With LDA+SOC, we obtain for AuIn (R-3m) a density of states within about 0.2 eV of the Fermi level of 0.356 states/eV per atom.
Calculations on InAlB2Sb4 (Cm) with DFT-LDA yield a density of states within about 0.2 eV of the Fermi level of 0.129 states/eV per atom.